1. Mg₂CdZnO₄ (Pm), V_Cd× (site 2 of 2), calculated in a cell of 32 atoms: DFT (PBEsol) M_tot per cell 1.966 Bohr magnetons, largest atomic spin magnetic moment 0.408 Bohr magnetons
2. KCuTe (P63/mmc), Pb substituting for Cu, 1 in 8: BEEF-vdW (remark: doubtful: the moment doesn't fit the electron count, so bands are partly filled on this k-mesh) M_tot per cell 0.667 Bohr magnetons, largest atomic spin magnetic moment 0.156 Bohr magnetons
3. HfCoAl₂ (P4/mmm), Ti_Hf, 1 out of 8: HSE12s (remark: doubtful) M_tot per cell 15.43 Bohr magnetons
4. scheelite-type calcium molybdenum oxide, Co_Mo, 1 out of 4: DFT (PBEsol) M_tot per cell 1 Bohr magnetons, largest atomic spin magnetic moment 0.489 Bohr magnetons
5. Ba2Sc2O5 (C2/c), H substituting for O (site 2 of 4), 1 in 20: r2SCAN+D3(BJ)-ATM M_tot per cell 1 Bohr magnetons, largest atomic spin magnetic moment 0.037 Bohr magnetons
6. Cd₆S₄SeTe (R3), V_Cd× (next to 4 S), calculated in a cell of 24 atoms: mBEEF (remark: doubtful: the moment doesn't fit the electron count, so bands are partly filled on this k-mesh) M_tot per cell 0.735 Bohr magnetons, largest atomic spin magnetic moment 0.119 Bohr magnetons
7. K₂CdPbO₄ (P2/m), V_Pb×, calculated in a cell of 32 atoms: r2SCAN meta-GGA M_tot per cell 4 Bohr magnetons, largest atomic spin magnetic moment 0.672 Bohr magnetons
8. Sr₄Hf₃ZrO₁₂ (P1̄), K_Sr (site 2 of 2), 1 out of 8: r2SCAN+D3(BJ)-ATM M_tot per cell 1 Bohr magnetons, largest atomic spin magnetic moment 0.079 Bohr magnetons
9. alpha-nickel(II) molybdate, N_O (site 3 of 5), 3.12% N doping: optB88-vdW M_tot per cell 15 Bohr magnetons, largest atomic spin magnetic moment 1.521 Bohr magnetons
10. Ba₅Cr₅O₁₄ (P3̄m1), Ta_Cr (site 3 of 3), 1 out of 5: r2SCAN+rVV10 (remark: not the ground state) M_tot per cell 11 Bohr magnetons, largest atomic spin magnetic moment 2.527 Bohr magnetons
11. Cr₂TiO₄ (Fddd), V_Cr×, calculated in a cell of 28 atoms: r2SCAN+rVV10 (remark: doubtful: it relaxed to a cell whose proportions differ from the given one's by over 8%) M_tot per cell 2 Bohr magnetons, largest atomic spin magnetic moment 3.118 Bohr magnetons
12. SrHfO3 (Pnma), Bi substituting for Hf, 1 in 8: HSE06 hybrid DFT (remark: doubtful) M_tot per cell 0.500 Bohr magnetons, largest atomic spin magnetic moment 0.093 Bohr magnetons
13. RbFeSe₂ (C2/c), Cl_Se, 1 out of 16: r2SCAN meta-GGA M_tot per cell 1 Bohr magnetons, largest atomic spin magnetic moment 3.522 Bohr magnetons
14. L12 CoPt₃, Ti_Pt, 1 out of 24: r2SCAN meta-GGA (remark: doubtful) M_tot per cell 22.24 Bohr magnetons
15. MnGa₂S₃Te (P1), V_Ga× (site 1 of 2), calculated in a cell of 35 atoms: r2SCAN meta-GGA M_tot per cell 24 Bohr magnetons, largest atomic spin magnetic moment 4.382 Bohr magnetons
16. Cs2MnF2Cl4 (I4/mmm), neutral H interstitial, 36-atom cell: r2SCAN meta-GGA M_tot per cell 13 Bohr magnetons, largest atomic spin magnetic moment 2.759 Bohr magnetons
17. Sr₂CoTaO₆ (Fm3̄m), Ir_Co, 1 out of 4: DFT (PBEsol) M_tot per cell 12 Bohr magnetons, largest atomic spin magnetic moment 2.861 Bohr magnetons
18. beta-gallium monosulfide (P6₃/mmc), Zr_Ga, 1 out of 16: mTASK M_tot per cell 1 Bohr magnetons, largest atomic spin magnetic moment 0.615 Bohr magnetons
19. Hf₂TiV₂S₁₀ (P3̄m1), Fe_V, 1 out of 6: r2SCAN+rVV10 M_tot per cell 9 Bohr magnetons, largest atomic spin magnetic moment 3.317 Bohr magnetons
20. NbV₂Al (Fm3̄m), W_Nb, 1 out of 8: HSE06 hybrid DFT M_tot per cell 1 Bohr magnetons, largest atomic spin magnetic moment 2.341 Bohr magnetons
21. barium orthothiosilicate (Ba₂SiS₄) (P2₁/m), V_Ba× (11-fold site), calculated in a cell of 28 atoms: TASK M_tot per cell 2 Bohr magnetons, largest atomic spin magnetic moment 0.218 Bohr magnetons
22. tricalcium divanadate (Ca₃V₂O₈) (C2/m), Sn_V, 1 out of 8: PBEsol+U M_tot per cell 1.002 Bohr magnetons, largest atomic spin magnetic moment 0.572 Bohr magnetons
23. ZnMn₂SnO₆ (R3), Se_O (3-fold site), 1 out of 24: DFT-LDA M_tot per cell 32 Bohr magnetons, largest atomic spin magnetic moment 4.136 Bohr magnetons
24. NaAlPb₂O₆ (R3), Al_Pb× (site 2 of 2), calculated in a cell of 40 atoms: r2SCAN meta-GGA M_tot per cell 1 Bohr magnetons, largest atomic spin magnetic moment 0.232 Bohr magnetons
25. stannite AZTS, Mg_Sn, 1 out of 4: r2SCAN+rVV10 (remark: doubtful: the moment doesn't fit the electron count, so bands are partly filled on this k-mesh) M_tot per cell 0.769 Bohr magnetons, largest atomic spin magnetic moment 0.062 Bohr magnetons
26. TiTa₃O₆ (R3̄), Hᵢ×, calculated in a cell of 40 atoms: r2SCAN+D3(BJ) M_tot per cell 1 Bohr magnetons, largest atomic spin magnetic moment 0.188 Bohr magnetons
27. YLuO₃ (Cm), Zr_Lu (site 2 of 3), 1 out of 6: r2SCAN+rVV10 M_tot per cell 1 Bohr magnetons, largest atomic spin magnetic moment 0.373 Bohr magnetons
28. Na₂TiGeO₅ (P4/nmm), In_Ge, 1 out of 4: r2SCAN+D3(BJ)-ATM M_tot per cell 1 Bohr magnetons, largest atomic spin magnetic moment 0.097 Bohr magnetons
29. lithium tetraiodogallate (LiGaI₄) (I4̄), Hg_Ga, 1 out of 5: DFT-LDA M_tot per cell 0.991 Bohr magnetons, largest atomic spin magnetic moment 0.165 Bohr magnetons
30. β-NaFeO2-type magnesium silicon nitride, Se_N (site 2 of 2), 3.12% Se doping: HLE17 M_tot per cell 0.994 Bohr magnetons, largest atomic spin magnetic moment 0.178 Bohr magnetons
31. wurtz-kesterite Li₂CoSnS₄, V_S× (site 1 of 4), calculated in a cell of 32 atoms: r2SCAN+rVV10 M_tot per cell 12 Bohr magnetons, largest atomic spin magnetic moment 2.454 Bohr magnetons
32. CsGeO₆I (P312), Hᵢ×, calculated in a cell of 27 atoms: BLYP M_tot per cell 1 Bohr magnetons, largest atomic spin magnetic moment 0.187 Bohr magnetons